Relaxed structures from a DFT study of SiHCl2 adsorbed on Ni-terminated δ-Ni2Si(100) (axes b < a < c) precovered with 2.9 PF3 per nm²

They can include metastable forms and reference structures, such as a clean host or a free molecule. Learned potentials proposed many of the starting structures, and made any amorphous part.

A slab (Cl2F9HNi48P3Si25), relaxed in rev-vdW-DF2 with the first 32 atoms held:
88
Lattice="10.2355 0 0 -0.551 10.2207 0 0 0 22.5" pbc="T T F"
Ni 0.311 1.679 6
Ni 7.85 4.234 6
Ni 5.154 6.789 6
Ni 2.457 9.344 6
Ni 4.737 0.949 6.646
Ni 2.041 3.504 6.646
Ni 9.58 6.059 6.646
Ni 6.883 8.614 6.646
Si 9.008 0.055 6.872
Si 6.311 2.61 6.872
Si 3.615 5.165 6.872
Si 0.918 7.72 6.872
Si 2.542 1.332 7.232
Si -0.155 3.887 7.232
Si 7.384 6.443 7.232
Si 4.687 8.998 7.232
Ni 8.507 2.226 7.459
Ni 5.81 4.782 7.459
Ni 3.114 7.337 7.459
Ni 0.417 9.892 7.459
Ni 6.777 0.401 8.104
Ni 4.081 2.956 8.104
Ni 1.384 5.511 8.104
Ni 8.923 8.067 8.104
Ni 0.762 2.154 8.508
Ni 8.3 4.709 8.508
Ni 5.604 7.264 8.508
Ni 2.907 9.819 8.508
Ni 9.268 0.329 9.154
Ni 6.571 2.884 9.154
Ni 3.874 5.439 9.154
Ni 1.178 7.994 9.154
Si 5 1.222 9.305
Si 2.298 3.783 9.325
Si 9.836 6.334 9.323
Si 7.145 8.889 9.331
Si 6.06 5.044 9.712
Si 8.718 2.464 9.797
Si 3.35 7.572 9.778
Si 0.647 10.136 9.784
Ni 2.793 1.613 9.9
Ni 0.072 4.132 9.912
Ni 7.622 6.694 9.926
Ni 4.921 9.242 9.919
Ni 7.181 0.822 10.574
Ni 4.602 3.469 10.646
Ni 1.784 5.953 10.565
Ni 9.331 8.499 10.563
Ni 0.327 1.702 11.032
Ni 2.496 9.381 11.042
Ni 7.776 4.267 11.068
Ni 5.215 6.745 11.068
Ni 4.725 0.961 11.526
Ni 1.971 3.477 11.575
Ni 9.552 6.026 11.554
Ni 6.859 8.593 11.556
Si 3.619 5.139 11.991
Si 0.857 7.648 12.123
Si 2.531 1.255 12.165
Ni 8.473 2.195 12.241
Si 6.246 2.564 12.207
Si 9.988 3.889 12.213
Si 7.381 6.442 12.246
Ni 3.099 7.326 12.215
Si 4.676 8.993 12.231
Ni 0.386 9.863 12.237
Si 8.377 10.205 12.218
Ni 5.814 4.783 12.668
Ni 6.722 0.388 12.969
Ni 3.972 2.908 12.968
Ni 1.385 5.438 12.966
Ni 8.927 8.049 12.972
Si 2.111 3.523 14.037
H 3.628 3.081 14.53
P 6.184 4.998 14.714
P 6.398 0.402 15.022
P 9.3 8.273 15.01
Cl 0.937 2.243 15.163
F 7.661 4.752 15.209
Cl 1.983 5.372 15.212
F 5.912 6.395 15.391
F 4.939 0.719 15.538
F 0.569 8.233 15.494
F 8.907 9.638 15.707
F 5.466 4.103 15.799
F 7.18 1.413 15.945
F 6.081 9.307 15.861
F 8.707 7.296 16.096

A slab (Cl2F9HNi48P3Si25), relaxed in rev-vdW-DF2 with the first 32 atoms held:
88
Lattice="10.2355 0 0 -0.551 10.2207 0 0 0 22.5" pbc="T T F"
Ni 0.311 1.679 6
Ni 7.85 4.234 6
Ni 5.154 6.789 6
Ni 2.457 9.344 6
Ni 4.737 0.949 6.646
Ni 2.041 3.504 6.646
Ni 9.58 6.059 6.646
Ni 6.883 8.614 6.646
Si 9.008 0.055 6.872
Si 6.311 2.61 6.872
Si 3.615 5.165 6.872
Si 0.918 7.72 6.872
Si 2.542 1.332 7.232
Si -0.155 3.887 7.232
Si 7.384 6.443 7.232
Si 4.687 8.998 7.232
Ni 8.507 2.226 7.459
Ni 5.81 4.782 7.459
Ni 3.114 7.337 7.459
Ni 0.417 9.892 7.459
Ni 6.777 0.401 8.104
Ni 4.081 2.956 8.104
Ni 1.384 5.511 8.104
Ni 8.923 8.067 8.104
Ni 0.762 2.154 8.508
Ni 8.3 4.709 8.508
Ni 5.604 7.264 8.508
Ni 2.907 9.819 8.508
Ni 9.268 0.329 9.154
Ni 6.571 2.884 9.154
Ni 3.874 5.439 9.154
Ni 1.178 7.994 9.154
Si 5 1.222 9.304
Si 2.298 3.783 9.325
Si 9.836 6.334 9.323
Si 7.145 8.889 9.331
Si 6.06 5.044 9.711
Si 8.718 2.464 9.797
Si 3.35 7.572 9.778
Si 0.647 10.136 9.784
Ni 2.793 1.613 9.9
Ni 0.072 4.131 9.912
Ni 7.622 6.694 9.926
Ni 4.92 9.241 9.919
Ni 7.18 0.822 10.574
Ni 4.603 3.469 10.647
Ni 1.784 5.953 10.565
Ni 9.33 8.499 10.563
Ni 0.327 1.702 11.032
Ni 2.496 9.381 11.042
Ni 7.775 4.266 11.068
Ni 5.215 6.744 11.069
Ni 4.724 0.961 11.526
Ni 1.97 3.476 11.575
Ni 9.551 6.026 11.554
Ni 6.858 8.593 11.556
Si 3.618 5.139 11.991
Si 0.856 7.648 12.123
Si 2.53 1.254 12.165
Ni 8.473 2.195 12.241
Si 6.246 2.564 12.207
Si 9.987 3.888 12.213
Si 7.38 6.441 12.246
Ni 3.099 7.326 12.215
Si 4.675 8.992 12.23
Ni 0.385 9.863 12.238
Si 8.377 10.204 12.218
Ni 5.813 4.783 12.668
Ni 6.721 0.387 12.969
Ni 3.971 2.908 12.968
Ni 1.385 5.437 12.967
Ni 8.927 8.048 12.972
Si 2.109 3.521 14.036
H 3.626 3.08 14.53
P 6.185 4.994 14.714
P 6.398 0.401 15.022
P 9.299 8.271 15.01
Cl 0.934 2.242 15.163
F 7.662 4.748 15.209
Cl 1.981 5.369 15.213
F 5.912 6.391 15.393
F 4.94 0.723 15.539
F 0.568 8.233 15.494
F 8.905 9.635 15.708
F 5.467 4.098 15.798
F 7.183 1.41 15.946
F 6.077 9.305 15.86
F 8.707 7.293 16.095

A slab (Cl2F9HNi48P3Si25), relaxed in rev-vdW-DF2 with the first 32 atoms held:
88
Lattice="10.2355 0 0 -0.551 10.2207 0 0 0 22.5" pbc="T T F"
Ni 0.311 1.679 6
Ni 7.85 4.234 6
Ni 5.154 6.789 6
Ni 2.457 9.344 6
Ni 4.737 0.949 6.646
Ni 2.041 3.504 6.646
Ni 9.58 6.059 6.646
Ni 6.883 8.614 6.646
Si 9.008 0.055 6.872
Si 6.311 2.61 6.872
Si 3.615 5.165 6.872
Si 0.918 7.72 6.872
Si 2.542 1.332 7.232
Si -0.155 3.887 7.232
Si 7.384 6.443 7.232
Si 4.687 8.998 7.232
Ni 8.507 2.226 7.459
Ni 5.81 4.782 7.459
Ni 3.114 7.337 7.459
Ni 0.417 9.892 7.459
Ni 6.777 0.401 8.104
Ni 4.081 2.956 8.104
Ni 1.384 5.511 8.104
Ni 8.923 8.067 8.104
Ni 0.762 2.154 8.508
Ni 8.3 4.709 8.508
Ni 5.604 7.264 8.508
Ni 2.907 9.819 8.508
Ni 9.268 0.329 9.154
Ni 6.571 2.884 9.154
Ni 3.874 5.439 9.154
Ni 1.178 7.994 9.154
Si 5 1.222 9.306
Si 2.298 3.783 9.325
Si 9.836 6.333 9.322
Si 7.145 8.889 9.332
Si 6.06 5.044 9.711
Si 8.718 2.464 9.797
Si 3.35 7.572 9.778
Si 0.647 10.137 9.784
Ni 2.793 1.613 9.901
Ni 0.072 4.132 9.911
Ni 7.622 6.694 9.926
Ni 4.921 9.242 9.92
Ni 7.181 0.822 10.574
Ni 4.603 3.469 10.647
Ni 1.785 5.953 10.565
Ni 9.33 8.499 10.563
Ni 0.327 1.703 11.032
Ni 2.496 9.381 11.042
Ni 7.776 4.267 11.067
Ni 5.216 6.744 11.069
Ni 4.725 0.961 11.527
Ni 1.971 3.477 11.574
Ni 9.552 6.026 11.553
Ni 6.859 8.593 11.557
Si 3.619 5.139 11.992
Si 0.858 7.649 12.118
Si 2.531 1.255 12.166
Ni 8.473 2.195 12.24
Si 6.246 2.564 12.208
Si 9.987 3.889 12.212
Si 7.381 6.442 12.247
Ni 3.1 7.326 12.215
Si 4.676 8.993 12.231
Ni 0.386 9.864 12.237
Si 8.377 10.204 12.221
Ni 5.814 4.783 12.669
Ni 6.722 0.388 12.97
Ni 3.971 2.91 12.969
Ni 1.384 5.438 12.966
Ni 8.929 8.048 12.972
Si 2.108 3.523 14.036
H 3.626 3.09 14.531
P 6.194 4.989 14.714
P 6.398 0.398 15.024
P 9.313 8.263 15.009
Cl 0.934 2.244 15.165
F 7.672 4.731 15.202
Cl 1.979 5.373 15.211
F 5.933 6.385 15.399
F 4.943 0.731 15.54
F 0.588 8.256 15.479
F 8.893 9.611 15.723
F 5.475 4.093 15.798
F 6.065 9.297 15.857
F 7.192 1.396 15.952
F 8.755 7.259 16.088

A slab (Cl2F9HNi48P3Si25), relaxed in rev-vdW-DF2 with the first 32 atoms held:
88
Lattice="10.2355 0 0 -0.551 10.2207 0 0 0 22.5" pbc="T T F"
Ni 0.311 1.679 6
Ni 7.85 4.234 6
Ni 5.154 6.789 6
Ni 2.457 9.344 6
Ni 4.737 0.949 6.646
Ni 2.041 3.504 6.646
Ni 9.58 6.059 6.646
Ni 6.883 8.614 6.646
Si 9.008 0.055 6.872
Si 6.311 2.61 6.872
Si 3.615 5.165 6.872
Si 0.918 7.72 6.872
Si 2.542 1.332 7.232
Si -0.155 3.887 7.232
Si 7.384 6.443 7.232
Si 4.687 8.998 7.232
Ni 8.507 2.226 7.459
Ni 5.81 4.782 7.459
Ni 3.114 7.337 7.459
Ni 0.417 9.892 7.459
Ni 6.777 0.401 8.104
Ni 4.081 2.956 8.104
Ni 1.384 5.511 8.104
Ni 8.923 8.067 8.104
Ni 0.762 2.154 8.508
Ni 8.3 4.709 8.508
Ni 5.604 7.264 8.508
Ni 2.907 9.819 8.508
Ni 9.268 0.329 9.154
Ni 6.571 2.884 9.154
Ni 3.874 5.439 9.154
Ni 1.178 7.994 9.154
Si 5.002 1.213 9.322
Si 2.296 3.775 9.299
Si 9.837 6.328 9.296
Si 7.133 8.893 9.321
Si 8.73 2.462 9.792
Si 6.044 5.01 9.793
Si 3.352 7.589 9.752
Si 0.633 10.137 9.793
Ni 2.779 1.582 9.899
Ni 0.083 4.138 9.907
Ni 7.622 6.694 9.896
Ni 4.917 9.241 9.941
Ni 7.188 0.834 10.574
Ni 4.501 3.365 10.572
Ni 1.823 5.974 10.568
Ni 9.308 8.509 10.572
Ni 5.174 6.807 11.042
Ni 2.474 9.366 11.043
Ni 0.35 1.741 11.058
Ni 7.911 4.274 11.058
Ni 4.715 0.916 11.543
Ni 2.016 3.518 11.521
Ni 9.596 6.035 11.516
Ni 6.852 8.59 11.542
Si 3.588 5.101 12.079
Si 0.856 7.691 12.076
Si 2.519 1.32 12.191
Ni 8.495 2.212 12.247
Si 6.237 2.526 12.216
Ni 5.81 4.736 12.248
Si 7.372 6.417 12.185
Ni 0.372 9.89 12.25
Si 8.377 10.194 12.218
Si -0.145 3.898 12.255
Ni 3.1 7.321 12.305
Si 4.671 8.98 12.288
Ni 6.755 0.377 12.973
Ni 4.015 2.93 12.956
Ni 1.4 5.532 12.991
Ni 8.9 7.994 12.954
Si 2.651 6.851 14.424
H 1.496 5.646 14.609
P 6.959 0.573 15.033
P 3.559 2.614 14.976
P 8.582 7.487 14.962
F 2.095 2.968 15.447
F 8.921 6.004 15.386
F 7.077 7.517 15.446
F 3.59 1.111 15.46
Cl 4.228 6.154 15.561
Cl 1.889 8.401 15.555
F 8.377 0.308 15.675
F 6.72 1.997 15.672
F 5.544 9.947 16.04
F 4.336 3.229 16.196
F 9.205 8.212 16.21

A slab (Cl2F9HNi48P3Si25), relaxed in rev-vdW-DF2 with the first 32 atoms held:
88
Lattice="10.2355 0 0 -0.551 10.2207 0 0 0 22.5" pbc="T T F"
Ni 0.311 1.679 6
Ni 7.85 4.234 6
Ni 5.154 6.789 6
Ni 2.457 9.344 6
Ni 4.737 0.949 6.646
Ni 2.041 3.504 6.646
Ni 9.58 6.059 6.646
Ni 6.883 8.614 6.646
Si 9.008 0.055 6.872
Si 6.311 2.61 6.872
Si 3.615 5.165 6.872
Si 0.918 7.72 6.872
Si 2.542 1.332 7.232
Si -0.155 3.887 7.232
Si 7.384 6.443 7.232
Si 4.687 8.998 7.232
Ni 8.507 2.226 7.459
Ni 5.81 4.782 7.459
Ni 3.114 7.337 7.459
Ni 0.417 9.892 7.459
Ni 6.777 0.401 8.104
Ni 4.081 2.956 8.104
Ni 1.384 5.511 8.104
Ni 8.923 8.067 8.104
Ni 0.762 2.154 8.508
Ni 8.3 4.709 8.508
Ni 5.604 7.264 8.508
Ni 2.907 9.819 8.508
Ni 9.268 0.329 9.154
Ni 6.571 2.884 9.154
Ni 3.874 5.439 9.154
Ni 1.178 7.994 9.154
Si 5.009 1.212 9.313
Si 2.284 3.773 9.255
Si 9.835 6.332 9.329
Si 7.143 8.89 9.338
Si 6.064 5.032 9.719
Si 3.358 7.593 9.748
Si 8.714 2.475 9.814
Si 0.639 10.139 9.792
Ni 2.801 1.596 9.879
Ni 0.067 4.132 9.914
Ni 7.626 6.688 9.93
Ni 4.928 9.238 9.936
Ni 7.19 0.83 10.579
Ni 4.607 3.401 10.634
Ni 1.788 5.997 10.553
Ni 9.321 8.488 10.569
Ni 5.202 6.756 11.022
Ni 2.49 9.367 11.036
Ni 0.331 1.723 11.065
Ni 7.753 4.276 11.133
Ni 4.737 0.928 11.53
Ni 2.017 3.487 11.46
Ni 9.597 5.993 11.566
Ni 6.851 8.576 11.562
Si 3.597 5.107 11.85
Si 2.507 1.276 12.14
Si 0.854 7.648 12.142
Si 7.376 6.406 12.235
Ni 0.377 9.857 12.233
Si 8.381 10.2 12.213
Ni 8.479 2.215 12.258
Si 6.221 2.574 12.267
Si -0.138 3.865 12.263
Ni 3.113 7.33 12.274
Si 4.678 8.989 12.279
Ni 5.733 4.802 12.642
Ni 6.753 0.387 12.978
Ni 3.934 2.885 12.955
Ni 1.504 5.45 12.979
Ni 8.909 8.008 12.954
Si 3.079 6.538 14.313
H 1.988 5.305 14.552
Cl 5.019 5.667 14.805
P 3.322 2.431 14.91
P 6.886 0.57 15.045
P 8.947 7.691 15.008
F 1.769 2.455 15.209
F 3.605 0.957 15.411
F 9.497 6.306 15.531
F 8.315 0.496 15.714
F 6.421 1.924 15.718
F 7.589 7.695 15.815
Cl 2.71 7.69 15.977
F -0.458 8.633 15.957
F 5.587 9.797 16.01
F 3.786 3.191 16.212

A slab (F9Ni48P3Si24), relaxed in rev-vdW-DF2 with the first 32 atoms held:
84
Lattice="10.2355 0 0 -0.551 10.2207 0 0 0 22.5" pbc="T T F"
Ni 0.311 1.679 6
Ni 7.85 4.234 6
Ni 5.154 6.789 6
Ni 2.457 9.344 6
Ni 4.737 0.949 6.646
Ni 2.041 3.504 6.646
Ni 9.58 6.059 6.646
Ni 6.883 8.614 6.646
Si 9.008 0.055 6.872
Si 6.311 2.61 6.872
Si 3.615 5.165 6.872
Si 0.918 7.72 6.872
Si 2.542 1.332 7.232
Si -0.155 3.887 7.232
Si 7.384 6.443 7.232
Si 4.687 8.998 7.232
Ni 8.507 2.226 7.459
Ni 5.81 4.782 7.459
Ni 3.114 7.337 7.459
Ni 0.417 9.892 7.459
Ni 6.777 0.401 8.104
Ni 4.081 2.956 8.104
Ni 1.384 5.511 8.104
Ni 8.923 8.067 8.104
Ni 0.762 2.154 8.508
Ni 8.3 4.709 8.508
Ni 5.604 7.264 8.508
Ni 2.907 9.819 8.508
Ni 9.268 0.329 9.154
Ni 6.571 2.884 9.154
Ni 3.874 5.439 9.154
Ni 1.178 7.994 9.154
Si 4.995 1.225 9.312
Si 2.298 3.778 9.334
Si 9.84 6.33 9.33
Si 7.147 8.887 9.331
Si 6.06 5.045 9.723
Si 8.725 2.461 9.799
Si 3.347 7.574 9.788
Si 0.644 10.134 9.792
Ni 2.79 1.598 9.913
Ni 0.072 4.129 9.925
Ni 7.621 6.69 9.928
Ni 4.92 9.238 9.915
Ni 1.801 5.952 10.526
Ni 7.182 0.813 10.568
Ni 4.574 3.505 10.606
Ni 9.332 8.488 10.569
Ni 0.35 1.717 11.037
Ni 2.49 9.386 11.047
Ni 7.788 4.26 11.068
Ni 5.191 6.726 11.072
Ni 4.713 0.931 11.525
Ni 2.018 3.477 11.561
Ni 9.539 6.009 11.55
Ni 6.849 8.575 11.553
Si 6.247 2.552 12.141
Si 2.518 1.307 12.237
Ni 8.486 2.189 12.221
Si 3.556 5.096 12.195
Si 7.367 6.421 12.249
Ni 3.087 7.312 12.217
Si 0.852 7.643 12.157
Si 4.669 8.976 12.227
Ni 0.383 9.867 12.226
Si 8.371 10.188 12.228
Si -0.181 3.86 12.257
Ni 5.806 4.766 12.629
Ni 4.023 2.891 12.899
Ni 1.351 5.468 12.867
Ni 6.72 0.385 12.954
Ni 8.912 8.025 12.964
P 5.886 4.867 14.696
P 6.451 0.415 15.008
P 9.198 8.044 15.023
F 7.251 4.571 15.424
F 5.5 6.213 15.416
F 5.013 0.771 15.561
F 4.976 3.9 15.564
F 0.333 7.488 15.584
F 9.202 9.43 15.783
F 7.28 1.413 15.906
F 6.135 9.323 15.853
F 8.244 7.26 16.003
